Simulation summary

| Formula | Symmetry | System | Method | Remark | Result |
|---|---|---|---|---|---|
| tetragonal YCoSi(100) surface | P4/nmm | 7.8 Å thick | HSE06 | - | DOS near E_F (about ±0.2 eV) 0.312 states/eV per atom |
| tetragonal SrFe₂P₂(101) surface | I4/mmm | 3.6 Å thick | HSE06 | - | DOS near E_F (about ±0.2 eV) 0.178 states/eV per atom; electron spin polarization in an energy window around E_F 46.25 %; largest on-site spin moment 2.622 Bohr magnetons |
| Mg2Y3Au2AgIn | Amm2 | (110) surface, 5.8 Å film | r2SCAN | - | DOS near E_F (about ±0.2 eV) 0.800 states/eV per atom |
| SrPt2GaAl | I-4m2 | (100) surface, 10.5 Å film | r2SCAN+SOC | - | DOS near E_F (about ±0.2 eV) 0.446 states/eV per atom |
| orthorhombic Ni₈InSn₂(001) surface | Immm | 5.5 Å thick | HSE06 | - | DOS near E_F (about ±0.2 eV) 0.411 states/eV per atom |
| hexagonal Mg₃La₃Au₂In(101̄0) surface | P6̄2m | 19.6 Å thick | r2SCAN | - | DOS near E_F (about ±0.2 eV) 0.745 states/eV per atom |
| tetragonal U₂Ir₂Sn | P4/mbm | - | N12 | - | DOS near E_F (about ±0.2 eV) 2.123 states/eV per atom; electron spin polarization in an energy window around E_F 60.71 %; largest on-site spin moment 1.102 Bohr magnetons |
| tetragonal TiNbGe(101) surface | P4/nmm | 9.7 Å thick | PBEsol | - | DOS near E_F (about ±0.2 eV) 0.996 states/eV per atom |
| Rh2Cu5 | C2/c | (001) surface, 10.0 Å film | r2SCAN | - | DOS near E_F (about ±0.2 eV) 0.941 states/eV per atom |
| tetragonal Ti₂PtNi₂(100) surface | P4/mbm | 10.1 Å thick | HISS | - | DOS near E_F (about ±0.2 eV) 0.353 states/eV per atom |
| ZrNb2C3 | Immm | (010) surface, 9.0 Å film | HSE12s+SOC | - | DOS near E_F (about ±0.2 eV) 0.205 states/eV per atom |
| Fr3As | P63/mmc | (0001) surface, 17.0 Å film | PBEsol | - | DOS near E_F (about ±0.2 eV) 0.661 states/eV per atom |
| tetragonal PdNi₂Al₃(101) surface | P4/mmm | 13.8 Å thick | r2SCAN-L | - | DOS near E_F (about ±0.2 eV) 0.461 states/eV per atom |
| rhombohedral TiNb₃CN₃ | R3m | - | optB88-vdW | - | DOS near E_F (about ±0.2 eV) 0.393 states/eV per atom |
| trigonal SrLaIr₂Ga₂(112̄0) surface | P3̄m1 | 8.6 Å thick | r2SCAN+rVV10+SOC | - | DOS near E_F (about ±0.2 eV) 0.572 states/eV per atom |
| tetragonal Sr₈Ca(001) surface | I4/mmm | 8.8 Å thick | HSE06 | - | DOS near E_F (about ±0.2 eV) 1.082 states/eV per atom |
| Ta3NbV | C2/m | (100) surface, 19.8 Å film | PBEsol | - | DOS near E_F (about ±0.2 eV) 1.420 states/eV per atom |
| tetragonal V₄Fe₅Al(110) surface | P4/mmm | 8.0 Å thick | r2SCAN | doubtful | DOS near E_F (about ±0.2 eV) 0.865 states/eV per atom; electron spin polarization in an energy window around E_F -15.72 %; largest on-site spin moment 2.644 Bohr magnetons |
| tetragonal Ti₄CoZn₃ | P4/mmm | - | r2SCAN | - | DOS near E_F (about ±0.2 eV) 0.691 states/eV per atom; Hill-averaged shear modulus G_H 31.53 GPa; modulus of elasticity (Hill average) 87.91 GPa; second-order elastic constant C11 180.6 GPa; second-order elastic constant C12 119.8 GPa; second-order elastic constant C13 122.9 GPa |
| orthorhombic La₂Au(001) surface | Pnma | 18.8 Å thick | WC | - | DOS near E_F (about ±0.2 eV) 1.086 states/eV per atom |
| Pd₅Sn | - | (110) thin film, around 9 Å thick, {111} surface in the parent cubic setting, substitutional Pt on the outermost Pd sites | PBEsol | - | DOS near E_F (about ±0.2 eV) 0.931 states/eV per atom |
| tetragonal Fe₅Ir(101) surface | P4/mmm | 10.7 Å thick | PBEsol | - | DOS near E_F (about ±0.2 eV) 1.112 states/eV per atom; electron spin polarization in an energy window around E_F 3.40 %; largest on-site spin moment 2.923 Bohr magnetons |
| monoclinic TiVO₃ | P2₁/m | - | LDA | - | DOS near E_F (about ±0.2 eV) 0.517 states/eV per atom; largest on-site spin moment 0.000 Bohr magnetons |
| tetragonal TiRhCu(110) surface | I4mm | 6.7 Å thick | r2SCAN | - | DOS near E_F (about ±0.2 eV) 0.759 states/eV per atom |